Computed values

Calculations on a surface O atom (bonded to 3 Al; accepting an H bond from O; 2.9 Å below the adsorbate-free surface's top heavy atom) beside intact adsorbed WOCl4 on amorphous Al₂O₃ with a surface OH density of 7.2 nm⁻² (adsorbed at an areal density of 0.90/nm²) with r²SCAN+rVV10 (remark: one small patch, and a learned potential made the glass; the surface is metastable, as it has a lower form; a bond of the surface opens) yield a shortest O–Al bond length of 1.78 Å, a largest bond length d(O–Al) of 1.93 Å and a H···A contact length of the accepted hydrogen bond (D = O) of 1.65 Å.